Computed values

With DFT-r2SCAN, we obtain for Li6Ir2Ge (space group R-3m) an ε1 at 633 nm of -1.1 and a dielectric loss factor ε″ at 633 nm wavelength of 19.
Calculations on Pd₄MgTe (space group Amm2) with DFT-r2SCAN yield an ε1 at 633 nm of -3.8 and a dielectric loss factor ε″ at 633 nm wavelength of 21.
Calculations on Ga₆Nb₁₀C (space group P3̄1m) with DFT-r2SCAN yield an ε1 at 633 nm of 1.9 and a dielectric loss factor ε″ at 633 nm wavelength of 27.
Calculations on Zn₃Ti₄ (space group P6/mmm) with DFT-r2SCAN yield an ε1 at 633 nm of -3.3 and a dielectric loss factor ε″ at 633 nm wavelength of 22.
Calculations on AlRu₄Zr₃ (space group Pmmm) with DFT-r2SCAN yield an ε1 at 633 nm of 12 and a dielectric loss factor ε″ at 633 nm wavelength of 20.
Calculations on Rh2PtIn (space group I4/mmm) with DFT-r2SCAN yield an ε1 at 633 nm of -9.0 and a dielectric loss factor ε″ at 633 nm wavelength of 33.
Calculations on Zn₈MoTa₃ (space group P3m1) with DFT-r2SCAN yield an ε1 at 633 nm of -0.41 and a dielectric loss factor ε″ at 633 nm wavelength of 22.
Calculations on Al₉Ir₂Ca (space group P6/mmm) with DFT-r2SCAN yield an ε1 at 633 nm of 20 and a dielectric loss factor ε″ at 633 nm wavelength of 26.
Calculations on ScHfFeIr (space group F-43m) with DFT-r2SCAN yield an ε1 at 633 nm of 8.5 and a dielectric loss factor ε″ at 633 nm wavelength of 17.
With DFT-r2SCAN, we obtain for In₃ZrMg₂ (space group Cmmm) an ε1 at 633 nm of 2.4 and a dielectric loss factor ε″ at 633 nm wavelength of 32.
Calculations on Sc2Ni3Ru (space group P63/mmc) with DFT-r2SCAN yield an ε1 at 633 nm of -2.0 and a dielectric loss factor ε″ at 633 nm wavelength of 30.
With DFT-r2SCAN, we obtain for ZnAu₅Cu₆ (space group Immm) an ε1 at 633 nm of -11 and a dielectric loss factor ε″ at 633 nm wavelength of 5.7.